Simulation summary

Calculations on a calcium-on-aluminum substitution in alpha-Al2O3 (charge 0, spin 1/2, about C1 symmetry, nucleus: Al with 6 O at 1.85 to 1.97 Å, 2.85 Å from the atom with the most spin) with hybrid DFT (HSE06) yield an e²qQ/h of ²⁷Al of 1.14 MHz, a nuclear quadrupole coupling asymmetry η of 0.73, an atomic spin population (Voronoi partitioning) of -0.004 electrons, a site-projected net spin of s character (PAW sphere) of -0.001 electrons, a p contribution to the site's PAW-sphere spin magnetisation of -0.002 electrons and a d-projected spin magnetization within the atom's PAW sphere of -0.001 electrons.